Calculated properties

| Formula | Space group | System | Theory | Remark | Lowest optical phonon at the zone centre (negative if imaginary) [cm⁻¹] |
|---|---|---|---|---|---|
| TaWSe3S | Pm, no. 6 | ε_biax = -1.5% in the (001) plane | rVV10 | doubtful: the cells may differ in a second way, such as a distortion that only some of them made, so their differences needn't come from the stated change | 33.46 |
| KLaGe2O6 | Imm2, no. 44 | - | LC-ωPBE | doubtful | 80.35 |
| Pb4MgSe4Te | Imm2 | on the lattice of Hg4MgSe4Te | PBEsol | - | -73.69 |
| φ-AgIn2 | - | - | HISS | - | 53.12 |
| Ta2AlC MAX phase | P63/mmc | -1.2% biaxial strain in the (10-10) plane | PET-OMAD-S (machine-learned potential) | - | 63.00 |
| barium disilicide | P6/mmm, no. 191 | ε_biax = -3% in the (11-20) plane | SevenNet-0 (machine-learned potential) | - | 20.79 |
| SnNI | P4/nmm, no. 129 | - | r²SCAN+D3(BJ) | - | -67.05 |
| δ-Pd2Al3 | - | P = 1.5 GPa | LDA | - | 153.3 |